DFT results

compound & case & method & calculated band gap [eV] \\
\hline
ordered HfS1.5Se0.5 & free-standing 2D crystal & DFT (PBE) & 0.95 \\